GaTaO3 [C2/m]; DFT-r2SCAN; volume 17 A^3/atom
SmCu4Ag [F-43m]; DFT-r2SCAN; bulk modulus 116 GPa